DFT results

Calculations on Cu8Ag in R-3 with SevenNet-l3i5 (machine-learned potential) yield a heat of formation of 0.05 eV per atom.
Calculations on a (10-11) slab of AlB2-type VB2 (7.8 Å thick film) with mBEEF yield a calculated VBM–CBM gap of 0.00 eV. When bulk VB2 (P6/mmm) is measured, the band gap is 0 eV (a metal, no gap).
With GGA-PBEsol, we obtain for AuPd3Mg4 in R-3m a heat of formation of -0.67 eV per atom.
With GGA-PBEsol, we obtain for the (10-11) surface of Pd6AuIn8 in R-3 (12.5 Å film) a γ_surf of 1.14 J m-2.